Calculated properties

Task: estimate the PBEsol on HSE06 geometries result for a N-site vacancy paired with N-site S (V_N–S_N) in wurtzite gallium nitride (charge +1, spin 1/2, about C1 symmetry, nucleus: Ga with 3 N at 1.93 to 1.95 Å, with the most spin).
Answer: CQ(⁶⁹Ga) 38.5 MHz and net unpaired spin inside the atomic Voronoi polyhedron 0.146 electrons